tetragonal HfO$_{2}$:Sc,Ta (P42/nmc, 12.5% Sc and 12.5% Ta relative to all cations), unstressed, disorder represented by a single Hf$_{24}$Sc$_{4}$Ta$_{4}$O$_{64}$ quasirandom cell by HSE06 on r2SCAN+rVV10 geometries (remark: not checked against measurements; the tetragonal cell is distorted, and is tetragonal only on average) => HOMO energy relative to the polar Pca2_1 phase, anion-aligned -0.07 eV, anion-aligned conduction band edge, with the polar Pca21 phase's conduction band edge as zero 0.14 eV
Lu/Nb co-substituted ZrO$_{2}$ (monoclinic, P21/c) with cation fractions of 6.25% and 6.25%, respectively, unstressed, disorder represented by a single Zr$_{28}$Lu$_{2}$Nb$_{2}$O$_{64}$ quasirandom cell by HSE06 on r2SCAN+rVV10 geometries (remark: not checked against measurements) => HOMO energy relative to the polar Pca2_1 phase, anion-aligned -0.01 eV, anion-aligned conduction band edge, with the polar Pca21 phase's conduction band edge as zero -0.10 eV